hybrid DFT (HSE06) predicts that MoS2 in P6_3/mmc has a computed band gap energy Eg of the free-standing monolayer of 2.16 eV. hybrid DFT (HSE06) gives CaAl2(NH2)8 in Pc a computed band gap energy Eg of the free-standing monolayer of 4.36 eV.